DFT results

transition state in the aqueous cleavage of the Ge-Ge bond of GeH3-GeH3 (a cluster model of germanium) by acid hydrolysis with H3O⁺, 3 further explicit waters, etchant at 1 mol/L, direct path with no adduct; at this point: Ge-O forms, Ge-Ge breaks and 2 H transfers by B3LYP-D4/C-PCM → length of the Ge–Ge bond to the leaving group 2.974 Å, magnitude of the imaginary frequency ν‡ 1324 cm-1, length of the forming Ge–O bond 2.076 Å, ∠(forming bond, bond to LG) 170 °